[PET-OMat-S (machine-learned potential)] Ti4AuAg (P4/mmm), point defect Au_{Ti}^{×} (next to 4 Au and 8 Ti), 24-atom cell, from the pure elements: formation energy E_f = 0.34 eV
[PET-OMAD-S (machine-learned potential)] Ga2NAs (R3m), point defect V_{As}^{×}, 28-atom cell, from the pure elements: formation energy E_f = -0.19 eV
[LDA] Zn2CrAl3O8 (R-3m), point defect Zn_{Al}^{×}, 28-atom cell, from the pure elements (remark: doubtful: it includes the strain energy of another functional's geometry): formation energy E_f = 4.86 eV
[PBEsol] Ti3GaN2 (P63/mmc), point defect B_{i}^{×}, 48-atom cell, from the pure elements: formation energy E_f = 1.39 eV